## hydroxylated rutile SnO$_{2}$(110) with 4.7 terminal and 4.7 bridging OH groups per nm², reaction O-InMe(dmp)* + H2O → O-In(OH)(dmp)* + CH4 (co-reactant's ligand exchange; following O-H* + InMe2(dmp) → O-InMe(dmp)* + CH4; the grafted In is bonded to two OH of the surface; dmp = 3-dimethylaminopropyl), surface supercell of 1.29 nm²
transition-state theory on r²SCAN+rVV10 results
remark: this method missed its lab check on barriers; a higher saddle may lie on the way; a lower path may exist; sensitive to the slab's thickness
log10 of the surface reaction rate constant in s⁻¹, starting from the adsorbed state, at 300 °C: 0.7
log10 of the surface reaction rate constant in s⁻¹, starting from the adsorbed state, at 400 °C: 2.5

## hydroxylated alpha-Al$_{2}$O$_{3}$ (0001) surface with 15.3 bridging OH groups per square nanometre, reaction O-H* + Co(iPr-amd)2 → O-Co(iPr-amd)* + HiPr-amd (first ligand exchange; iPr-amd = N,N'-diisopropylacetamidinato), surface supercell of 1.37 nm²
transition-state theory on HSE06-D3(BJ)//r²SCAN+rVV10 results
remark: r2SCAN+rVV10 missed its lab check on barriers; crowded by its periodic images; the products lie above the transition state
log10 of the surface reaction rate constant in s⁻¹, starting from the adsorbed state, at 100 °C: 6.8
log10 of the surface reaction rate constant in s⁻¹, starting from the adsorbed state, at 200 °C: 8.1
log10 of the surface reaction rate constant in s⁻¹, starting from the adsorbed state, at 300 °C: 8.9
log10 of the surface reaction rate constant in s⁻¹, starting from the adsorbed state, at 400 °C: 9.5

## InP (110) surface, otherwise clean, reaction SH* → S* + H* (decomposition of an adsorbed fragment; the group's H moves to a surface P atom that is three or more bonds from its site, and its S atom bonds to a surface In atom that is two bonds from its site) at two bonded surface atoms (In-SH and P-H), surface supercell of 1.47 nm²
transition-state theory on RPBE//r²SCAN+rVV10 results
remark: r2SCAN+rVV10 missed its lab check on barriers
base-10 logarithm of the rate constant (s⁻¹) at 400 °C, with the start of the path as the reference state: 7.7
base-10 logarithm of the rate constant (s⁻¹) at 550 °C, with the start of the path as the reference state: 8.4
base-10 logarithm of the rate constant (s⁻¹) at 700 °C, with the start of the path as the reference state: 8.9

## clean Pt(111), reaction NMe2* → MeN=CH2* + H* (ligand's decomposition on a metal; following HNMe2 → NMe2* + H), surface supercell of 1.07 nm²
transition-state theory on RPBE//r²SCAN+rVV10 results
remark: its electronic state is in doubt
lg(k/s⁻¹) at 100 °C: 9.5
lg(k/s⁻¹) at 200 °C: 10.0
lg(k/s⁻¹) at 300 °C: 10.3
lg(k/s⁻¹) at 400 °C: 10.6

## (110) face of AlAs, otherwise bare, reaction PH2* → PH* + H* (decomposition of an adsorbed fragment; the group's H moves to a surface Al atom that is two bonds from its site, and its P atom bonds to a surface As atom that is three or more bonds from its site) at two bonded surface atoms (Al-PH2 and As-H), simulation cell of area 1.36 nm²
transition-state theory on r²SCAN+rVV10 results
remark: this method missed its lab check on barriers; a lower path may exist
log₁₀[k(400 °C)/s⁻¹] for the barrier-crossing step: 0.1
log₁₀[k(550 °C)/s⁻¹] for the barrier-crossing step: 2.3
log₁₀[k(700 °C)/s⁻¹] for the barrier-crossing step: 3.8

## low-cristobalite SiO$_{2}$(101) carrying 4.9 single (Q³) SiOH groups per 100 Å², reaction O-H* + SiF4 → O-SiF3* + HF (first ligand exchange), simulation cell of area 1.63 nm²
transition-state theory on r²SCAN+rVV10 results
remark: this method missed its lab check on barriers
base-10 logarithm of the forward reaction rate constant (s⁻¹) from the adsorbed complex at 300 °C: 4.6
base-10 logarithm of the forward reaction rate constant (s⁻¹) from the adsorbed complex at 400 °C: 5.5

## AlN (10$\bar{1}$0) surface, otherwise clean, reaction Ga(CH3)2* → GaCH3* + CH3* (decomposition of an adsorbed fragment; the group's CH3 moves to a surface Al atom that is three or more bonds from its site, and its Ga atom bonds to a surface N atom that is two bonds from its site) at two bonded surface atoms (Al-H and N-Ga(CH3)2), surface supercell of 1.23 nm²
transition-state theory on HSE06-D3(BJ)//r²SCAN+rVV10 results
remark: r2SCAN+rVV10 missed its lab check on barriers
lg(k/s⁻¹) at 1100 °C: 11.3
lg(k/s⁻¹) at 1350 °C: 11.4
lg(k/s⁻¹) at 1600 °C: 11.5

## OH-covered bixbyite In$_{2}$O$_{3}$(111), bridging OH site density 3.4 per nm², reaction O-H* + O-GaEt2* → (O)2GaEt* + C2H6 (later ligand exchange; following O-H* + GaEt3 → O-GaEt2* + C2H6; the grafted Ga is bonded to one O and one OH of the surface), surface supercell of 1.78 nm²
transition-state theory on RPBE//r²SCAN+rVV10 results
remark: r2SCAN+rVV10 missed its lab check on barriers; a lower path may exist
lg(k/s⁻¹) at 100 °C: -5.0
lg(k/s⁻¹) at 200 °C: -1.0
lg(k/s⁻¹) at 300 °C: 1.5
lg(k/s⁻¹) at 400 °C: 3.3

## otherwise clean, 2×1-reconstructed silicon(001), reaction CH3* + H* → CH4(g) (recombinative desorption) at facing atoms of two dimer rows (Si-CH3 and Ge-H), simulation cell of area 2.36 nm²
transition-state theory on HSE06-D3(BJ)//r²SCAN+rVV10 results
remark: r2SCAN+rVV10 missed its lab check on barriers; a bare dimer is flat rather than buckled in some state; a spin crossing wasn't calculated
log₁₀[k(400 °C)/s⁻¹] for the barrier-crossing step: -6.5
log₁₀[k(600 °C)/s⁻¹] for the barrier-crossing step: -2.0
log₁₀[k(800 °C)/s⁻¹] for the barrier-crossing step: 0.9
log₁₀[k(1000 °C)/s⁻¹] for the barrier-crossing step: 2.9

## GaN (10$\bar{1}$0) surface, otherwise clean, reaction C2H5* + H* → C2H6(g) (recombinative desorption) at two top atoms that face each other across a trough (Ga-C2H5 and N-H), surface supercell of 1.32 nm²
transition-state theory on ωB97M-V//r²SCAN+rVV10 results
remark: r2SCAN+rVV10 missed its lab check on barriers
base-10 logarithm of the rate constant (s⁻¹) at 700 °C, with the start of the path as the reference state: 4.8
base-10 logarithm of the rate constant (s⁻¹) at 900 °C, with the start of the path as the reference state: 6.2
base-10 logarithm of the rate constant (s⁻¹) at 1100 °C, with the start of the path as the reference state: 7.2

## otherwise H-covered Si(110), reaction Ga(CH3)2* + H* → GaCH3* + CH4(g) (elimination from an adsorbed fragment; the group's CH3 leaves with the other site's H, and its Ga atom bonds to that site) at two bonded surface atoms (Si-Ga(CH3)2 and Si-H), 1.25 nm² cell
transition-state theory on RPBE//r²SCAN+rVV10 results
remark: not checked against measurements
log₁₀[k(400 °C)/s⁻¹] for the barrier-crossing step: -1.7
log₁₀[k(600 °C)/s⁻¹] for the barrier-crossing step: 1.7
log₁₀[k(800 °C)/s⁻¹] for the barrier-crossing step: 3.8
log₁₀[k(1000 °C)/s⁻¹] for the barrier-crossing step: 5.3

## hydroxylated monoclinic HfO$_{2}$($\bar{1}$11), with 2.3 terminal OH and 2.3 bridging OH per nm², reaction O-H* + SnI4 → O-SnI3* + HI (first ligand exchange), simulation cell of area 1.31 nm²
transition-state theory on rev-vdW-DF2//r²SCAN+rVV10 results
remark: r2SCAN+rVV10 missed its lab check on barriers; the products lie above the transition state
lg k, k in s⁻¹, for barrier crossing from an intermediate at 100 °C: 3.1
lg k, k in s⁻¹, for barrier crossing from an intermediate at 200 °C: 5.4
lg k, k in s⁻¹, for barrier crossing from an intermediate at 300 °C: 6.8
lg k, k in s⁻¹, for barrier crossing from an intermediate at 400 °C: 7.9

## clean Ge(001) 2×1, reaction In (adatom) + Ge (top layer) → In (top layer) + Ge (adatom) (an adatom's exchange into the top layer), surface supercell of 2.56 nm²
transition-state theory on HSE06-D3(BJ)//r²SCAN+rVV10 results
remark: not checked against measurements; its electronic state is in doubt; may be too high, as neighbouring dimers tilt alike at a saddle
lg(k/s⁻¹) at 300 °C: 0.5
lg(k/s⁻¹) at 400 °C: 2.3
lg(k/s⁻¹) at 500 °C: 3.7

## anatase TiO$_{2}$(001) ALD starting surface with 4.7 terminal hydroxyls (OH) per nm², reaction O-Ti(NMe2)3* → O-TiH(NMe2)2* + MeN=CH2 (β-hydride elimination; following O-H* + Ti(NMe2)4 → O-Ti(NMe2)3* + HNMe2; the grafted Ti is bonded to one O of the surface), surface supercell of 1.28 nm²
transition-state theory on HSE06-D3(BJ)//r²SCAN+rVV10 results
remark: not checked against measurements; the products lie above the transition state; the saddle may be that of another motion; the starting surface has a lower form
lg(k/s⁻¹) at 100 °C: -15.6
lg(k/s⁻¹) at 200 °C: -9.6
lg(k/s⁻¹) at 300 °C: -5.6
lg(k/s⁻¹) at 400 °C: -2.8

## glassy AlOF, ligand transfer F* + HCOOH → HCOO* + HF, which hands HCOO to a top Al atom (originally bonded to 4 F and 2 O), cell area 1.39 nm²
transition-state theory on ωB97M-V//r²SCAN+rVV10 results
remark: r2SCAN+rVV10 missed its lab check on barriers; a higher saddle may lie on the way; one site of one small amorphous model; other bonds change too; the barrier may be largely the molecule's release from another site; the products lie above the transition state; the starting site has a lower form
log10 of the surface reaction rate constant in s⁻¹ at 150 °C, from the adsorbed state: -13.3
log10 of the surface reaction rate constant in s⁻¹ at 250 °C, from the adsorbed state: -8.3
log10 of the surface reaction rate constant in s⁻¹ at 350 °C, from the adsorbed state: -4.9

## otherwise clean Si(001)-2×1 with one C atom replacing the atom at the nearest equivalent top site not bonded to the site, reaction PH2* → PH* + H* (decomposition of an adsorbed fragment; the group's H moves to a surface Si atom that is two bonds from its site) at the two atoms of one dimer (Si-PH2 and Si-H), surface supercell of 2.36 nm²
transition-state theory on rev-vdW-DF2//r²SCAN+rVV10 results
remark: r2SCAN+rVV10 missed its lab check on barriers; a bare dimer is flat rather than buckled in some state
lg(k/s⁻¹) at 400 °C: 5.5
lg(k/s⁻¹) at 600 °C: 7.1
lg(k/s⁻¹) at 800 °C: 8.2
lg(k/s⁻¹) at 1000 °C: 8.9

## otherwise uncovered germanium (001) surface with 2×1 periodicity, reaction CH(CH3)2* → H* + C3H6(g) (β-hydride elimination; the group's β H atom goes to a surface Ge atom that is two bonds from its site) at the two atoms of one dimer (Ge-CH(CH3)2 and Ge-H), surface supercell of 2.56 nm²
transition-state theory on r²SCAN+rVV10 results
remark: not checked against measurements; the products lie above the transition state
lg(k/s⁻¹) at 300 °C: -0.9
lg(k/s⁻¹) at 400 °C: 1.2
lg(k/s⁻¹) at 500 °C: 2.8

## β-Si3N4(0001) with 6.0 OH and 6.0 NH per nm², reaction O-H* + InMe3 → O-InMe2* + CH4 (first ligand exchange), 1.50 nm² cell
transition-state theory on rev-vdW-DF2//r²SCAN+rVV10 results
remark: r2SCAN+rVV10 missed its lab check on barriers
base-10 logarithm of the forward reaction rate constant (s⁻¹) from the adsorbed complex at 300 °C: 9.7
base-10 logarithm of the forward reaction rate constant (s⁻¹) from the adsorbed complex at 400 °C: 10.3

## Ru(10$\bar{1}$0) with 1.1 Cl/nm² on the terrace, etch step *RuO2 + *Cl → RuO2Cl(g) (the Ru is an adatom, and takes Cl from the terrace), cell area 0.92 nm²
transition-state theory on r²SCAN+rVV10 results
remark: not checked against measurements; its electronic state is in doubt; r2SCAN+rVV10's magnetism here may be an artefact; the products lie above the transition state
log10[k(25 °C)/s⁻¹] for crossing the barrier: 3.7
log10[k(250 °C)/s⁻¹] for crossing the barrier: 7.6
log10[k(600 °C)/s⁻¹] for crossing the barrier: 9.6

## GaAs (110) surface, otherwise clean, reaction Ga(C2H5)2* → GaC2H5* + H* + C2H4(g) (β-hydride elimination; the group's β H atom goes to a surface Ga atom that is three or more bonds from its site) at two bonded surface atoms (Ga-H and As-Ga(C2H5)2), surface supercell of 1.35 nm²
transition-state theory on rev-vdW-DF2//r²SCAN+rVV10 results
remark: not checked against measurements; the products lie above the transition state
lg(k/s⁻¹) at 400 °C: 4.3
lg(k/s⁻¹) at 550 °C: 5.8
lg(k/s⁻¹) at 700 °C: 6.9

## clean Co(0001), reaction W(CO)6 → W(CO)5* + CO* (dissociative adsorption), surface supercell of 0.84 nm²
transition-state theory on RPBE//r²SCAN+rVV10 results
remark: r2SCAN+rVV10 missed its lab check on barriers; a barrierless path may exist; a higher saddle may lie on the way
log10 of the surface reaction rate constant in s⁻¹, starting from the adsorbed state, at 100 °C: -5.3
log10 of the surface reaction rate constant in s⁻¹, starting from the adsorbed state, at 200 °C: -1.2
log10 of the surface reaction rate constant in s⁻¹, starting from the adsorbed state, at 300 °C: 1.4